DFT results

| compound | case | functional | result |
|---|---|---|---|
| (Al, Ta) co-doped monoclinic ZrO2 (P21/c) with 3.12% Al and 3.12% Ta on the cation sites | fully relaxed, single Zr30AlTaO64 SQS | r2SCAN+rVV10 | mean Bader charge of Al 2.60 e; mean Bader charge of Zr 2.68 e; mean Bader charge of Ta 3.03 e; mean Bader charge of O -1.34 e |
| Be/O co-doped Al0.67Sc0.33N (8.33% Be on metal sites, 8.33% O on anion sites) constrained to the flat-layered hexagonal geometry | fully relaxed, single Al28Sc16Be4N44O4 SQS | r2SCAN+rVV10 | mean Bader charge of Al 2.51 e; mean Bader charge of Sc 1.89 e; mean Bader charge of Be 1.75 e; mean Bader charge of N -2.30 e; mean Bader charge of O -1.56 e |